Calculated properties

Q: What does r²SCAN+rVV10 give for a film of cubic HfW₂(111) on rhombohedral AlF₃(0001) (remark: this method failed a lab check: work of separation)?
A: The work of separation per unit area is 1.89 J m⁻².

Q: What does r²SCAN+rVV10 give for Ir(001) on Ta-terminated ε-TaN-type TaN(0001) (remark: this method failed its lab check)?
A: The interface separation energy is 7.18 J m⁻², the interfacial work of adhesion (bounded above by 2γ of the metal) is 7.11 J m⁻² and the wetting angle is 0 °.

Task: estimate the r²SCAN+rVV10 result for a film of bcc Li(111) on tetragonal Pb₂ZrTiO₆(110) [perovskite (100)] (remark: this method failed a lab check: work of separation).
Answer: work of separation per unit area 2.36 J m⁻²

Q: What does r²SCAN+rVV10 give for a film of cubic TaC(100) on orthorhombic Pd₃S(110)?
A: The work of separation per unit area is 2.50 J m⁻², the shortest nearest-neighbor distance across the interface is 2.02 angstrom and the contact potential difference Φ(TaC) − Φ(Pd₃S) is -1.34 eV.

Task: estimate the r²SCAN+rVV10 result for a film of hexagonal TaSi₂(101̄0) on orthorhombic CaZrO₃(001) (remark: this method failed a lab check: work of separation).
Answer: work of separation per unit area 1.78 J m⁻²

Task: estimate the r²SCAN+rVV10 result for a film of cubic LaPb₃(100) on trigonal BaSb₂O₆(101̄2) (remark: this method failed a lab check: work of separation).
Answer: work of separation per unit area 1.78 J m⁻²

Q: What does r²SCAN+rVV10 give for V(110) on Ti₅Si₃(101̄0)?
A: The interface separation energy is 5.06 J m⁻², the interfacial work of adhesion (bounded above by 2γ of the metal) is 5.06 J m⁻², the wetting angle is 43 ° and the interfacial distance is 1.87 angstrom.

Task: estimate the r²SCAN+rVV10 result for a film of orthorhombic ScAlN₂(010) [wurtzite (10-10)] on rhombohedral RbTbS₂(101̄1).
Answer: work of separation per unit area 0.78 J m⁻², shortest nearest-neighbor distance across the interface 2.71 angstrom and interface dipole Δ 1.25 eV

Task: estimate the r²SCAN+rVV10 result for a film of orthorhombic Cu₃Sn(100) on cubic Mg₂Sn(111) (remark: this method failed a lab check: work of separation).
Answer: work of separation per unit area 1.08 J m⁻²

Task: estimate the r²SCAN+rVV10 result for a film of orthorhombic K₂Se₃(100) on trigonal Te(101̄0).
Answer: work of separation per unit area 0.35 J m⁻², shortest nearest-neighbor distance across the interface 2.96 angstrom and interface dipole Δ 0.24 eV

Task: estimate the r²SCAN+rVV10 result for a film of triclinic In₄Sn₃O₁₂(011̄) on cubic ScN(100).
Answer: work of separation per unit area 1.59 J m⁻², shortest nearest-neighbor distance across the interface 2.11 angstrom and interface dipole Δ 1.03 eV

Task: estimate the r²SCAN+rVV10 result for a film of monoclinic Al₂O₃(100) on PbFCl-type BaHCl(001).
Answer: work of separation per unit area 0.27 J m⁻², shortest nearest-neighbor distance across the interface 2.66 angstrom and interface dipole Δ -0.10 eV